First-principles data

crystal  symmetry  case  method  density of states within about 0.4 eV of the Fermi level [states/eV per atom]
Pd14ZnAs (palladium zinc arsenide)  No. 38  Cu_Pd defect (site 1 of 7), 1 of 28 replaced  HSE06  0.667